Computed values

r2SCAN ΔSCF on r2SCAN+rVV10 geometries predicts that an N atom (in C4H12N2Si; bonded to 2 C and Si; N-C 1.38 to 1.45 Å, N-Si 1.75 Å) of the adsorbed product of the step N-SiH(NMe2)2* + H → N-SiH(NMe2)(NMeCH2)* + H2 (earlier: SiH(NMe2)3 binds at N-H and loses NMe2 as HNMe2) on (0001) face of beta-Si3N4 bearing 6.0 NH2 and 6.0 NH species per square nanometre (0.67 nm⁻² coverage) (remark: its lab check passed, but had no case like this; the product may have lower forms) has a N 1s binding energy (referenced to the vacuum level of the adsorbate-free surface, calibrated to one measured line) of 403.02 eV, a nitrogen 1s core-electron binding energy shift (ΔCEBE) from the same level in the substrate of 2.60 eV, a N 1s XPS shift due to initial-state effects, measured from the substrate's own peak of 1.90 eV and a final-state relaxation term in BE(N 1s) − BE(substrate N 1s) of 0.70 eV.